Computed values

amorphous SiOCN network in which 11% of the atoms are hydrogen (simulation cell Si40O40N18C10H14), one CO molecule by rev-vdW-DF2 on r2SCAN+rVV10 geometries (remark: not checked against measurements; the glass is a bond-switching model; for the intact gas, which may also react with the glass; in some cells the barrier is only a lower bound for its path) -> activation energy for permeation, from the gas phase to the top of the easiest path through the glass (median of 5 cells) 0.85 eV, median diffusion barrier over 5 cells (highest point on the lowest-barrier path through the glass, relative to the lowest-energy site) 1.19 eV
adsorbate-free α-Al2O3(0001), ordered monolayer of the thiol C6H5F9S (R-SH → RS* + H*, R = 1H,1H,2H,2H-perfluorohexyl, H* on a surface anion), areal density 2.04 nm⁻², 2-molecule supercell by rev-vdW-DF2 (remark: this kind of calculation missed its lab check; such tilts were far too large) -> average angle between the molecular tails and the surface normal 57 °
cubic Ir [Fm-3m, No. 225], Si substituting for Ir at the unstable stacking fault for 1/6[11-2] slip on (111) by PBEsol on r2SCAN geometries (remark: not checked against measurements) -> E_seg at the site nearest the fault plane, negative for binding -0.198 eV
SrCd2 [Imma], r2SCAN structure, axes a < b < c by LAK -> (ρ₀λ)_a, constant mean free path 19.4 ×10⁻¹⁶ Ω m², product of bulk resistivity and electron mean free path for current along b, with constant mean free path 21.0 ×10⁻¹⁶ Ω m², (ρ₀λ)_c, constant mean free path 20.6 ×10⁻¹⁶ Ω m², resistivity scaling figure of merit ρλ (constant-λ approximation, from orientation-averaged σ) 20.3 ×10⁻¹⁶ Ω m²
wz-AlN with a cation-site Gd concentration of 16.7%, (0001) growth plane, -3% biaxial strain, one quasi-random Al40Gd8N48 simulation cell, free of domain walls by LDA (remark: not checked against measurements) -> stiffness tensor element c11 336 GPa, stiffness tensor element c12 170 GPa, stiffness tensor element c13 129 GPa, stiffness tensor element c33 348 GPa, stiffness tensor element c44 71 GPa
one Hf adatom on unsupported graphene with a hexagonal hexavacancy, one whole carbon ring taken out by RPBE on r2SCAN+rVV10 geometries (remark: the same calculation in r2SCAN+rVV10 missed its lab check) -> adsorption energy at the most stable site, relative to the isolated atom (positive = bound) 10.40 eV, energy relative to an adatom on the pristine sheet at its deepest site -9.51 eV
InGaZnO4 (amorphous, quench rate = 3 K/ps), interstitial H (charge 0; as H on metal; nearest metals Zn at 1.8 Å, Zn at 2.1 Å, In at 2.6 Å, Zn at 2.8 Å and In at 3.1 Å) by LAK on r2SCAN geometries (remark: not checked against measurements; a learned potential made the glass; the structure isn't a minimum in HSE06; this form is never the stable one in HSE06) -> rms width of the whole ESR spectrum from In, Ga and H hyperfine coupling 20.6 mT, root-mean-square width of the entire electron spin resonance spectrum arising from indium, gallium and hydrogen hyperfine interactions (neglecting the nucleus that broadens it most) 8.2 mT, effective fraction of the ~170-atom cell over which the spin is delocalised (participation ratio) 0.034
Σ3 (111)[1-10] symmetric tilt grain boundary in fluorite CoSi2 by r²SCAN (remark: may include another fault beside the boundary; a lower structure may exist) -> distance from the center of the largest interstitial hole to the nearest nucleus 2.29 angstrom
[111] asymmetric tilt GB, 56.4°, (-5 9 -4)/(-18 7 11), in fcc Rh by RPBE (remark: not checked against measurements; may depend on the cell's size) -> excess energy of the grain boundary per unit area 1.16 J/m^2
polar orthorhombic (Pca21) ZrO2 with La on 6.25% of the cation sites, Si on 3.12% of the cation sites and compensating vacancies on 1.56% of the O sites, stress-free, one quasi-random Zr29La2SiO63 cell by GGA-PBEsol (remark: not checked against measurements) -> a 5.267 angstrom, b 5.093 angstrom, unit-cell parameter c 5.118 angstrom
the gas-phase dissociative ionization e⁻ + AsOF → AsF⁺ + O + 2 e⁻ by CCSD(T)//ωB97X-D3(BJ) (remark: not checked against measurements) -> 0 K thermochemical limit for the reaction 14.90 eV
the gas-phase dissociation SiF3(NHtBu) → SiF2(NHtBu) + F by ωB97M-V//ωB97X-D3(BJ) (remark: not checked against measurements) -> ΔE_diss(0 K) 7.06 eV
amorphous HfO2 with a surface OH density of 6.7 nm⁻², O atom (in C2F3O2; bonded to C, and to Hf of the surface; one of 2 alike) of reacted CF3COOH (split into C2F3O2 (on Hf) and H (on O)), adsorbed at a surface density of 0.84 × 10¹⁴ per cm² by r2SCAN on r2SCAN+rVV10 geometries (remark: one small patch, and a learned potential made the glass; other products may be lower) -> ground-state Bader charge of O -1.23 e, O Bader charge (core-hole state, incl. hole charge) -0.70 e, extra electrons in the adsorbate's Bader volumes with the core hole relative to the ground state (overestimate of charge transfer) 0.15
reaction SiFClBr2(g) + e⁻ → SiClBr2⁺(g) + F⁻(g) + e⁻ by B2GP-PLYP-D3(BJ)//ωB97X-D3(BJ) (remark: not checked against measurements) -> 0 K thermochemical limit for the reaction 10.68 eV
loss of Cl⁻ from B2Cl4 on gas-phase electron attachment to leave neutral BCl2BCl, parent molecule: diboron tetrachloride by B2GP-PLYP-D3(BJ)//ωB97X-D3(BJ) (remark: not checked against measurements) -> 0 K thermochemical limit for the reaction 1.18 eV
slab model of the orthorhombic Pca21 Hf0.5Zr0.5O2 (101) surface (free-standing, 8 cation layers), polarization along the c axis, alternating Hf/Zr layers, per 37 Å² surface cell: 1 adsorbed H2O per side, 1 H⁺ moved from the positive to the negative side by HSE06 on r2SCAN+rVV10 geometries (remark: not checked against measurements; sensitive to the arrangement of H; the k-mesh can miss a band edge) -> depth of the bulk conduction band minimum below the vacuum level of the positive polar face 1.37 eV, electron affinity from the bulk CBM at the negative polar surface 1.63 eV